First-principles data

ScMnRh2(110) surface [Fm-3m], thickness t = 6.5 Å by DFT-PBEsol -> density of states within about 0.2 eV of the Fermi level 0.851 states/eV per atom, spin polarisation near the Fermi level 15.10 %, largest spin moment on one atom 3.900 μB
MnPd4(001) surface [I4/m], thickness t = 3.9 Å by DFT-PBEsol (remark: not the ground state) -> density of states within about 0.2 eV of the Fermi level 1.146 states/eV per atom, spin polarisation near the Fermi level 25.06 %, largest spin moment on one atom 4.082 μB
Cr2ZnC [R-3m], (11-20) surface, 5.6 Å film by DFT (r2SCAN) -> density of states within about 0.2 eV of the Fermi level 0.440 states/eV per atom, spin polarisation near the Fermi level 36.18 %, largest spin moment on one atom 3.252 μB
TaNb5Mo6 [Immm], (001) surface, 13.5 Å film by hybrid DFT (HSE06) -> density of states within about 0.2 eV of the Fermi level 0.721 states/eV per atom
Nb2Rh3Zn(110) surface [P4/mmm], thickness t = 8.1 Å by v2-sregTM -> density of states within about 0.2 eV of the Fermi level 0.883 states/eV per atom
Nb4GeSe8 [C2/m], nanosheet, 1L by r²SCAN+SOC -> density of states within about 0.2 eV of the Fermi level 0.512 states/eV per atom
NbFe4B2, (100) film, about 8 Å thick (on the ordered crystal's own axes), with Os for the outermost Fe by DFT-PBEsol -> density of states within about 0.2 eV of the Fermi level 1.019 states/eV per atom
Sr3IrN3(0001) surface [P6_3/m], thickness t = 5.2 Å by DFT (r2SCAN) -> density of states within about 0.2 eV of the Fermi level 1.076 states/eV per atom